Calculated properties

Calculations on the initial uptake of tricarbonyl(cycloheptatriene)molybdenum after the inhibitor butanal (100 Pa; a full layer wherever it stays) on adsorbate-free TiN(100) paired with non-crystalline Al2O3 bearing 7.2 OH per square nanometre (p_precursor = 10 Pa) with transition-state theory on optB88-vdW//r²SCAN+rVV10 (no better than guessing on published processes) (remark: r2SCAN+rVV10 missed its lab check on sticking probabilities; first steps on ideal surfaces, not a film's selectivity; one patch of a glass that a learned potential made; the slab has a lower form; this approach missed its lab check on selectivity; uptake on Al2O3 is rough; uptake on TiN(100) may be too low) yield a log10 of the uptake rate ratio, TiN(100) versus Al2O3, 150 °C of -25.6, a log10 of the uptake rate ratio, TiN(100) versus Al2O3, 250 °C of -20.9 and a log10 of the uptake rate ratio, TiN(100) versus Al2O3, 350 °C of -17.7.